gaseous SiBr4, name: silicon tetrabromide
functional: ωB97M-V//ωB97X-D3(BJ)
change in the cation's energy on relaxing from the neutral's geometry: -0.55 eV
change in the anion's energy on relaxing from the neutral's geometry: -1.13 eV

polar o-phase of HfO₂ (Pca2₁), (101) layer biaxially strained by -2%
functional: r2SCAN+rVV10
remark: not checked against measurements
mean static permittivity (at fixed strain): 20.0
static permittivity normal to the film (at fixed strain): 20.7
mean optical permittivity: 4.75
static permittivity along the long axis a (at fixed strain): 18.2
static permittivity along b (at fixed strain): 20.6
static permittivity along the polar axis c (at fixed strain): 21.1

silicon carbide (P6₃mc), (0001) 1SSF(4,2), 6H crystal, layers counted towards the silicon face in Zhdanov notation, mobile holes at 2×10²⁰ h⁺/cm³
functional: LDA on r2SCAN geometries
remark: not checked against measurements
fault energy: 2.8 mJ/m²

quartz (silicon dioxide) (P3₂21), Fᵢ–C_O center, charge 0, spin 1/2, about C1 symmetry, nucleus: O with 2 Si at 1.61 Å, 2.77 Å from the atom with the most spin
functional: PBEsol on HSE06 geometries
isotropic ¹⁷O hyperfine coupling a: -6.51 MHz
axial ¹⁷O hyperfine coupling b (A∥ = a + 2b): -3.15 MHz
quadrupole coupling eQVzz/h of ¹⁷O: -4.55 MHz
net spin on the atom (in its Voronoi cell): 0.021 electrons

HF on O-precovered Mo(110) (half monolayer, threefold hollows, 2×1 periodicity), coverage 0.89 per nm², reacted: split into F (on Mo) and H (on Mo), 1 F-H bond opened
functional: vdW-DF2
remark: not checked against measurements; other products may be lower
reactive adsorption energy from the gas (negative if exothermic): -1.18 eV

In-substituted wurtzite AlN (16.7% of all cation sites) with neighboring c-plane cation layers filled one by one, Al₄₀In₈N₄₈ supercell, cell shape and volume relaxed to zero stress
functional: r2SCAN+rVV10
effective coordination number of Al: 4.0
mean bond length of Al: 1.906 Å
effective coordination number of In: 4.0
mean bond length of In: 2.088 Å
effective coordination number of N: 3.9
mean bond length of N: 1.924 Å

an O vacancy in amorphous In-Ga-Zn oxide (In:Ga:Zn = 2:3:1), 174-atom sample no. 4, Fermi level at the conduction band minimum, against ½O2
functional: HISS
remark: a learned potential made the glass; not checked against measurements; the highest saddle's energy is only estimated; corrected for the glass's own relaxation
lowest formation energy plus long-range migration barrier (charge +2): 4.50 eV

the gas-phase reaction CrO2(OiPr)2 → CrO2(OH)(OiPr) + propene
functional: CCSD(T)//PBE0-D3(BJ)
remark: not checked against measurements
reaction enthalpy at 298 K: 82.3 kJ/mol

amorphous oxide of In and Ga in the atomic ratio 1:1, In atom (bonded to 6 O at 2.11 to 2.28 Å), undefected host, quenched structure no. 1
functional: r2SCAN with semicore states
remark: such values missed their lab check, which had only other elements; a learned potential made the glass
quadrupole coupling C_Q of ¹¹⁵In: 175 MHz

ruthenium monosilicide (Pm3̄m), tensile axis ∥ [110], all other σij = 0
functional: r²SCAN
remark: past the first instability in r2SCAN
transverse strain (along [001], at 22.5% tensile strain): -1.0 %
transverse strain (along [001], at 25% tensile strain): -1.0 %
transverse strain (along [001], at 27.5% tensile strain): -1.1 %
transverse strain (along [001], at 30% tensile strain): -1.0 %

dissociation of adsorbed cyclo[CH₂CH₂CH₂CH₂CH₂CH₂CH₂CH₂] into cyclo[CH₂CH₂CH₂CH₂CH₂CH₂CH₂CH]* and H* on Ir(111)
functional: harmonic transition-state theory on RPBE//rev-vdW-DF2
log10 of the backward rate constant in s⁻¹ (300 °C, per site at unit coverages): 6.6
log10 of the reaction probability per collision from the gas (300 °C): -15.5

amorphous InGaZnO4, O atom (bonded to 1 Ga and 2 Zn; 2.48 Å from the defect) at an O vacancy (charge +2; the missing O was bonded to 3 In and 1 Zn; nearest metals Zn at 1.7 Å, In at 2.2 Å, In at 2.3 Å, Ga at 3.1 Å and Ga at 3.3 Å)
functional: r²SCAN
remark: such values missed their lab check; a learned potential made the glass; includes a lasting rearrangement of the glass
quadrupole coupling C_Q of ¹⁷O: 7.01 MHz
field-gradient asymmetry η: 0.44

N dangling bond (backed by two Si) with added H near the interface of SiO2 on Si3N4, at a depth of 4.4 Å in amorphous Si₃N₄ from interface 1
functional: r²SCAN
remark: one site in one model; a lower structure may be missing; not checked against measurements
binding energy (positive if bound) relative to a free H atom (charge 0 before and after): 4.78 eV
binding energy (positive if bound) relative to a free H atom (Fermi level at the VBM of amorphous Si3N4): 4.78 eV
binding energy (positive if bound) relative to a free H atom (Fermi level at mid-gap of amorphous Si3N4): 3.74 eV
binding energy (positive if bound) relative to a free H atom (Fermi level at the CBM of amorphous Si3N4): 1.96 eV

Ta₂Se (P4/nmm), structure optimized with r2SCAN
functional: r²SCAN
remark: without dispersion, so weakly bound layers or chains may lie too far apart
mean Fermi velocity: 3.23 ×10⁵ m/s

wurtzite zinc(II) oxide, point defect Ru_Zn, most stable geometry for each charge state
functional: r²SCAN
remark: not checked against measurements
relaxation volume (charge +2, Fermi level at the valence band top): 10.6 Å³
relaxation volume (charge +2, Fermi level at the conduction band bottom): 13.9 Å³
slope of the formation energy with tensile biaxial strain in the (001) plane (charge +2, Fermi level at the valence band top): -167 meV/%
slope of the formation energy with tensile strain under uniaxial stress along [100] (charge +2, Fermi level at the valence band top): -44 meV/%

porous organosilica glass (SiCOH) with Me/Si = 2/3 (simulation cell: Si₂₇C₁₈O₄₅H₅₄), reaction Si-CH3 + HCl → Si-Cl + CH4 of one molecule with one Si-CH3 bond, a single typical 1.84 Å bond between the attacked Si (bound to 3 O, 1 C) and the leaving C (bound to 3 H, 1 Si, angles to the bond 111°, 111°, 112°)
functional: PBE0-D3(BJ) on r2SCAN+rVV10 geometries
remark: the same calculation in r2SCAN+rVV10 missed its lab check on reaction energies; the glass is a bond-switching model
reaction energy (from the free gas and the empty glass, with the by-product removed to the gas, negative if favourable): -1.05 eV

O adsorbed on clean diamond C(100)-2×1 with unbuckled dimers, 23.7 atoms/nm², reaction H2O(g) → O(surface) + H2(g), cell area 1.01 nm²
functional: rev-vdW-DF2//r2SCAN+rVV10
remark: r2SCAN+rVV10 missed its lab check on metals; a rebuilt layer, which a real surface needn't reach; r2SCAN+rVV10's magnetism here may be an artefact
mean reaction energy (from zero up to this coverage): -0.06 eV

gaseous SiMeI, name: iodo(methyl)silicon
functional: ωB97M-V//ωB97X-D3(BJ)
I 5p share of the orbital emptied by vertical ionization: 31 %
Si 3p share of the orbital emptied by vertical ionization: 31 %
Si 3s share of the orbital emptied by vertical ionization: 21 %
C 2p share of the orbital emptied by vertical ionization: 10 %
root-mean-square radius of the orbital emptied by vertical ionization: 2.0 Å

wurtzite gallium(III) nitride (P6₃mc), point defect F_N, total magnetic moment 0 μB for q = +2 and 1 μB for q = +1
functional: HISS
remark: one charge is never the lowest (negative U); one vibration describes it poorly; from an extrapolated curve; such barriers missed their lab check, and real ones can be far lower
classical capture barrier from the configuration-coordinate curves (electron capture at charge +2): 0.06 eV
Marcus capture barrier (electron capture at charge +2): 0.07 eV
Marcus capture barrier (hole capture at charge +1): 0.88 eV

the gas-phase ion-pair formation e⁻ + WH2Cl4 → WHCl4⁺ + H⁻ + e⁻
functional: CCSD(T)//ωB97X-D3(BJ)
remark: not checked against measurements
thermochemical threshold energy at 0 K: 9.45 eV

dissociation of Al(CH₃CH(CH₂)CH₃)3F* into Al(CH₃CH(CH₂)CH₃)3* and F* on Al-terminated γ-TiAl(110)
functional: rev-vdW-DF2
remark: this method puts whole depositions too far uphill
reaction energy (each species adsorbed separately): 0.61 eV

complexation equilibrium [Cu(C₂H₄NO₂)(H₂O)₄]⁺ + C₂H₄NO₂⁻ ⇄ [Cu(C₂H₄NO₂)₂(H₂O)] + 3 H₂O in water, ligand, in any protonation state: glycinate
functional: r2SCAN-D4/SMD//B3LYP-D4 with 12 explicit outer waters
remark: the same calculation in ωB97M-V/SMD missed its lab check; the method's mean absolute error on like measurements is 1.9 log units
log10 of the binding constant at 25 °C: 7.1

polar orthorhombic (Pca21) HfO₂ with 25% Zr on the cation sites, the dopants filling adjacent cation planes in turn, normal to the a axis, stress-free conditions, Hf₂₄Zr₈O₆₄ computational cell, 32 formula units reversing polarization by the lowest-barrier unconstrained path located
functional: HSE06 on r2SCAN+rVV10 geometries
remark: not checked against measurements
switching barrier: 68.5 meV per formula unit

bare C54-phase TiSi₂(001), O atom (in CO; bonded to C) of reacted CoCp(CO)2 (split into C5H5Co (on Si and Ti), CO (on Ti) and CO (on Si and Ti)), adsorption density 0.64 nm⁻²
functional: PBEsol ΔSCF on r2SCAN+rVV10 geometries
remark: not checked against measurements; the thin slab distorts; the surface is metastable, as it has a lower form; other products may be lower
core-level O 1s binding-energy shift (relative to O bonded to C in gaseous CoCp(CO)2, after adding the adsorbate-free surface's work function): -3.02 eV